Computed values

We ran r2SCAN+rVV10 on the band of the umbrella of CH3 bonded to Si (the higher in wavenumber of 2 such; 2 modes per cell) at the reacting site after the step O-H* + HfCl4 → O-HfCl3* + HCl on α-cristobalite SiO2(101) with 2.4 OSiMe3 and 2.4 OH per nm² (1.6 nm² cell) (remark: such values missed their lab check in r2SCAN+rVV10; one of several forms of this termination; the product may have lower forms) and found that its intensity-weighted mean harmonic frequency is 1268 cm⁻¹ and its harmonic frequency with H replaced by D is 1006 cm⁻¹.